First-principles data

Hf3Ti2MoN6 (P-62m) was studied in GGA-PBEsol (remark: doubtful: it includes the strain energy of another functional's geometry), where its energy of mixing from HfTiN2 and HfMoN2 in the P-6m2 structure equals -42.07 meV/atom.